Q: What does PET-OMat-S (machine-learned potential) give for LaYCuZn (space group F-43m) (on the lattice of LaYAgZn)?
A: The softest optical mode frequency at q = 0 (negative if unstable) is 59.35 1/cm.